{"formula": "ferroelectric orthorhombic hafnia", "case": "Y(Hf)–H(i) pair, charge -2, C1 symmetry, local vibrational mode: the highest of 3", "xc": "r²SCAN", "fraction of the mode's kinetic energy localized on the defect's H atom": 0.98}